monoclinic ZrO2 (P21/c), Cl on O's site next to N on O's site, charge +1, spin 1/2, on the O site with 3 Zr at a mean 2.09 Å and the O site with 3 Zr at a mean 2.09 Å, about C1 symmetry, nucleus: Zr with 6 O at 2.06 to 2.30 Å and 1 N at 2.16 Å, 2.16 Å from the atom with the most spin | DD-PBE0 on HSE06 geometries (remark: this charge is never the stable one; the isotropic part lacks core polarization) | axial ⁹¹Zr hyperfine coupling b (A∥ = a + 2b) -1.81 MHz
HfZrO4 (Pc), C on O's site next to Sr on Hf's site, polar orthorhombic phase, Hf and Zr in alternate (001) planes, charge +1, spin 1/2, on the O site with 2 Hf and 2 Zr at a mean 2.19 Å, about C1 symmetry, nucleus: Zr with 7 O at 2.01 to 2.31 Å, 3.26 Å from the atom with the most spin | DD-PBE0 on HSE06 geometries (remark: this charge is never the stable one; the isotropic part lacks core polarization) | axial ⁹¹Zr hyperfine coupling b (A∥ = a + 2b) -2.11 MHz